When an ordered monolayer of the amine C6H7N (R-NH2 → RNH2*, R = phenyl) on bare Cu(111) (3.64 molecules per nm², 1 per cell) is calculated with rev-vdW-DF2 (remark: this kind of calculation missed its lab check; such changes were mostly too negative), the work function change upon coating is -1.77 eV.